{"formula": "Ga2InBP4", "sg": "R3m, No. 160", "case": "+1% biaxial strain in the (0001) plane, other dimensions held", "xc": "GFN1-xTB (tight binding)", "lowest zone-centre optic mode frequency (negative when imaginary) [cm-1]": 45.97}
{"formula": "ordered GaP0.5As0.5", "sg": "P3m1, No. 156", "xc": "hybrid DFT (HSE06)", "lowest zone-centre optic mode frequency (negative when imaginary) [cm-1]": 43.53}
{"formula": "Pd7Ti", "sg": "Fm-3m, No. 225", "case": "+1.5% biaxial strain in the (001) plane", "xc": "DFT (r2SCAN)", "lowest zone-centre optic mode frequency (negative when imaginary) [cm-1]": -29.83}
{"formula": "AgAuCl6", "sg": "R-3, No. 148", "case": "-0.5% biaxial strain in the (0001) plane", "xc": "DFT (LDA)", "lowest zone-centre optic mode frequency (negative when imaginary) [cm-1]": 52.36}